Calculated properties

calcium hexafluorotitanate (CaTiF₆) (C2/m, no. 12), (100) surface, 12.3 Å thin film / optB88-vdW (remark: doubtful: this method may have relaxed the cell to another structure than the given one) / electron affinity: 4.86 eV
ScSe₂ (P1̄, no. 2), free-standing 2D crystal, 3-layer slab / r2SCAN+D3(BJ) / ionization energy: 6.25 eV
Y4ZnGa3 (Imm2), (100) surface, 6.0 Å film / DFT-PBEsol / workfunction: 3.20 eV
ScHfAu4 (P4/mmm), (110) surface, 9.9 Å film / r2SCAN+D3(BJ) / calculated band-gap energy: 0.00 eV
Zr4PN2 (Cmcm), neutral P vacancy, 28-atom cell / r2SCAN+rVV10 / DOS within ~0.4 eV of EF: 0.451 states/eV per atom
vanadium monoxide (VO) (P4/nmm, no. 129), (001) surface, 8.9 Å thin film / DFT (r2SCAN) (remark: doubtful: this method may have relaxed the cell to another structure than the given one) / workfunction: 3.61 eV
(101)-oriented Hf₂Nb₂Zn surface (I4/mmm, no. 139), 9.8 Å thin film / MS-B86bl / workfunction: 3.26 eV
TaW₂Mo₂ (R3̄m, no. 166) / DFT-PBEsol / minimum optical phonon frequency ω_min at the Γ point (imaginary modes negative): 164.8 cm^-1